With MACE-MPA-0 (machine-learned potential), we obtain for Ru2Gd [Fd-3m] (on the lattice of GdFe2) a lowest optical phonon frequency at Γ (imaginary shown as negative) of 102.3 1/cm. With PET-OMat-S (machine-learned potential), we obtain for MoSrF6 [R-3] a B0 of 47 GPa. With DFT-PBEsol, we obtain for RhNa2 [Fm-3m] (at 1 GPa) a volume per atom of 23.8 Å3/atom. Calculations on Ir4Ga3Zn [P4/mmm] with PET-OMat-S (machine-learned potential) yield a C44 of 80.41 GPa, a Poisson's ratio from the Hill-averaged bulk and shear moduli of 0.322, a polycrystalline longitudinal sound velocity of 4.602 km/s, a shear sound speed (polycrystalline) of 2.359 km/s and a Debye temperature from elastic constants of 325.1 K. With DFT (r2SCAN), we obtain for Ni2Co5Mn [I4/mmm] (on the lattice of MnCo5Pt2) a near-Fermi-level density of states (DOS, window half-width ≈ 0.2 eV) of 0.674 states/eV per atom, a spin polarization around the Fermi energy of -54.14 % and a largest local spin magnetic moment μ_spin of 3.726 Bohr magnetons. With hybrid DFT (HSE06), we obtain for ZnIrMg [I4mm] a calculated band gap of 0.00 eV. With hybrid DFT (HSE06), we obtain for InNaK2F6 [I4/m] (on the lattice of Rb2NaInF6) a calculated band gap of 7.50 eV. With r2SCAN+D3(BJ)-ATM, we obtain for BiYO4 [I41/amd] a me* of 0.30 m0. With hybrid DFT (HSE06), we obtain for NiTi2 [I4/mcm] (on the lattice of Hf2Ni) (remark: without LO-TO splitting) a highest phonon wavenumber at q = 0 (without LO–TO splitting) of 197 1/cm. With SevenNet-l3i5 (machine-learned potential), we obtain for GaTaSeCl4 [C2] (remark: doubtful: it relaxed to a cell whose proportions differ from the given one's by over 8%) an enthalpy of formation of -1.06 eV/atom. With PET-OMat-S (machine-learned potential), we obtain for CdCsP [P63/mmc] an enthalpy of formation of -0.32 eV/atom. With revPBE0, we obtain for CdCN2 [R-3m] a calculated band gap of 4.39 eV. With MACE-MPA-0 (machine-learned potential), we obtain for Zn2GaAl [C2/m] (at 4 GPa) (remark: without LO-TO splitting) a highest phonon wavenumber at q = 0 (without LO–TO splitting) of 254 1/cm. With DFT (r2SCAN), we obtain for In6As5Sb [P3m1] a volume per atom of 29.6 Å3/atom. Calculations on Cd2MgTe3 [Cmc21] (-2.25% uniaxial strain along [001]) with DFT-PBEsol (remark: without LO-TO splitting) yield a highest phonon wavenumber at q = 0 (without LO–TO splitting) of 248 1/cm. With SCAN, we obtain for SnRuHf [F-43m] a near-Fermi-level density of states (DOS, window half-width ≈ 0.2 eV) of 1.322 states/eV per atom and an average Fermi velocity of 3.166 10⁵ m/s.